UNiAl [P-62m] / r²SCAN / 3p-projected electron count per Al site in the occupied bands: 2.1 / occupied Al 3p band centre relative to E_F: -2.83 eV
LaY2Te3 [P-3m1] / r2SCAN+rVV10 / unscreened Drude plasma frequency ħω_p: 5.12 eV / lowest bare plasma energy over all polarisations: 5.05 eV / energy of the lowest plasmon mode: 15.38 eV / −Re(ε)/Im(ε) at a wavelength of 633 nm: 0.53 / solar absorptance of an opaque sample: 45 % / visible light transmittance of a 10 nm film: 76 %
NiMnV4O12 [C2] / r2SCAN+U / 44 component of the elastic stiffness tensor in Voigt notation: 26.8 GPa / 55 component of the elastic stiffness tensor in Voigt notation: 32.7 GPa / 66 component of the elastic stiffness tensor in Voigt notation: 45.0 GPa / 15 component of the elastic stiffness tensor in Voigt notation: -0.8 GPa / 25 component of the elastic stiffness tensor in Voigt notation: -5.9 GPa / 35 component of the elastic stiffness tensor in Voigt notation: -0.6 GPa
Sb2As [C2/m] / HSE / calculated E_gap: 0.0 eV
Tl3ScPu2S6 [C2/m] / HSE / calculated E_gap: 2.2 eV
CsUZrTe5 [Pmma] / r2SCAN+rVV10 / abs(m_spin) on U (SOC): 2.09 μB
CaTi2O4 [Pmmn] / r2SCAN+U / calculated direct band gap: 1.30 eV
VCrCoGa [F-43m] / r²SCAN / density of states at the Fermi level: 1.01 per eV per atom
TlCdO(AsO4) [C2/c] / r²SCAN / CBM effective mass: 0.27 mₑ
Y2ZnS4 [Fd-3m] / r²SCAN / conduction-band density-of-states effective mass: 0.27 mₑ / electron effective density of states (Nc) at 300 K: 3.5e+18 per cm³ / energy distance from the lowest conduction band to the next: 1.35 eV / effective hole mass: 1.0 mₑ / valence band DOS mass: 2.3 mₑ / effective valence band density of states (300 K): 8.9e+19 per cm³
Ba2AgGa [P21/m] / r²SCAN / density of states at the Fermi level: 0.35 per eV per atom
Y2TeSe [R3m] / r2SCAN+rVV10 / ΔH_f: -1.8 eV/atom
HfZr2Co [Pnma] / r²SCAN / mean Bader basin volume V_Bader of Hf: 20.7 Å³ / mean Bader basin volume V_Bader of Zr: 18.8 Å³ / mean Bader basin volume V_Bader of Co: 21.1 Å³
La4MgAgZn2 [R-3m] / r²SCAN / bulk elastic modulus: 46 GPa
Ca2LaFe2GaO8 [Pm] / HSE / largest sphere-integrated Fe moment magnitude: 3.96 μB / largest sphere-integrated O moment magnitude: 0.18 μB
C6HF3N4 [P212121] / HSE / calculated E_gap: 4.4 eV